crystal  space group  case  theory  result
Al2CTi6 (111) surface  No. 225  14.1 Å slab  HSE  magnetic moment 0.45 μB/atom
F5SrTi  No. 15  neutral F interstitial, calculated in a cell of 28 atoms  r²SCAN  largest shift of a host atom 1.267 Å
AgCr2H4O10Sc  No. 2  Mo on the Cr site, 1 in every 6 substituted  HSE  calculated widest gap near the Fermi level 3.464 eV; calculated gap between filled and empty levels 3.464 eV
YGa2AlN4  Pmm2  neutral Y-on-Ga antisite, 32-atom cell  HSE  calculated widest gap near the Fermi level 3.011 eV; calculated gap between filled and empty levels 3.011 eV
AlAuCa  No. 62  neutral Au interstitial, calculated in a cell of 24 atoms  WC  density of states within about 0.4 eV of the Fermi level 0.454 states/eV per atom
Ga2SeTe  No. 62  ultrathin sheet, 2-layer-thick film  LDA  electron affinity 4.15 eV
Ga2LaZn4  No. 10  -  r²SCAN  density of states within about 0.4 eV of the Fermi level 0.298 states/eV per atom
BaGe2YZn2  -  thin film exposing the (11-20) face, thickness ≈ 8 Å, indices referred to the ordered cell  HSE  work function 3.27 eV
Pd5Ti4Zn  No. 123  Li on the Pd site (site 3 of 3), 1 in every 20 substituted  GGA-PBEsol  substitution energy 1.14 eV
InLa5Te4  No. 87  P on the Te site, 1 in every 16 substituted  GGA-PBEsol  density of states within about 0.4 eV of the Fermi level 0.541 states/eV per atom
BiN4SbZn2  No. 31  -  mBJ  calculated band gap 1.49 eV
AlRu3Ta4 (110) surface  No. 123  10.6 Å slab  GGA-PBEsol  surface energy 2.26 J/m2